We ran r2SCAN on Ta4ZnC2As (space group P-6m2) and found that its (ρλ)_max (worst transport axis) is 18.6 ×10⁻¹⁶ Ω m².
When La3Se2S (space group Immm, No. 71) is calculated with r²SCAN+rVV10, the centre of gravity of the occupied S 3p states with respect to the Fermi energy is -4.68 eV.
When Ca2Co2Si2C (space group C2/m, No. 12) is calculated with r2SCAN, the n(Co 3d) per atom summed over filled states is 7.9, the centre of gravity of the occupied Co 3d states with respect to the Fermi energy is -2.49 eV, the n(Si 3p) per atom summed over filled states is 3.3, the centre of gravity of the occupied Si 3p states with respect to the Fermi energy is -3.07 eV, the n(C 2p) per atom summed over filled states is 3.4 and the centre of gravity of the occupied C 2p states with respect to the Fermi energy is -3.92 eV.
When Cs3Mo2O7Br (space group P63/mmc, No. 194) is calculated with r2SCAN, the rigidity modulus is 11.1 GPa, the elastic modulus is 28.8 GPa, the ν is 0.30, the D_calc is 4.37 g/cm^3, the bulk modulus is 22.3 GPa and the universal anisotropy factor AU is 0.53.
When Pb2CdTeO6 (space group C2/c, No. 15) is calculated with r2SCAN, the Bader partial charge averaged over Pb sites is 1.42 e, the Bader partial charge averaged over Cd sites is 1.39 e, the Bader partial charge averaged over Te sites is 3.39 e and the Bader partial charge averaged over O sites is -1.27 e.
When TiVO4 (space group P21/c, No. 14) is calculated with HSE06, the computed Eg is 2.37 eV.
We ran r2SCAN on NbV2Rh (space group Ama2, No. 40) and found that its free-carrier plasma frequency is 3.63 eV, its Fermi velocity vF (rms) is 3.72 ×10⁵ m/s, its resistivity–mean free path product (ρλ) is 14.5 ×10⁻¹⁶ Ω m², its minimum unscreened plasma frequency is 3.54 eV, its ωp,max is 3.68 eV and its best-axis ρλ is 14.2 ×10⁻¹⁶ Ω m².
We ran r²SCAN+rVV10 on Rb5I4Br (space group Immm) and found that its energy above the ground-state hull is 5 meV per atom, its cohesive energy of the solid is 2.90 eV per atom, its D_calc is 3.59 g/cm^3 and its formation enthalpy with spin-orbit coupling is -1.748 eV per atom.